Simulation summary

freestanding HfO2 membrane with (100) faces and 6 cation layers, derived from the polar oIII polymorph (Pca2_1), polar axis c, 1×2 cell, bare, doped with 2 Gd for Hf and 1 O vacancy per 51 Å² cell, dopants in the middle layers; r²SCAN+rVV10 (remark: not checked against measurements; the doped film is only metastable); mean effective coordination number (ECoN) of Gd 5.95; average nearest-neighbor bond length of Gd 2.255 Å; average net Bader charge per Gd atom 2.08 e; nearest-neighbor Gd–Gd distance 3.66 Å; distance from the O vacancy to the nearest Gd atom 2.09 Å; change in bond vectors far from the dopant atoms (mean) 0.12 Å
M-phase (P21/c) Hf0.5Zr0.5O2 (-111) film with 6 layers of metal ions and vacuum on both sides, Hf and Zr in alternate planes, bare, doped with 2 Gd for Hf and 1 O vacancy per 44 Å² cell, dopants in the middle layers; r²SCAN+rVV10 (remark: not checked against measurements); mean effective coordination number (ECoN) of Gd 6.5; average nearest-neighbor bond length of Gd 2.293 Å; average net Bader charge per Gd atom 2.11 e; nearest-neighbor Gd–Gd distance 3.59 Å; distance from the O vacancy to the nearest Gd atom 1.90 Å; change in bond vectors far from the dopant atoms (mean) 0.06 Å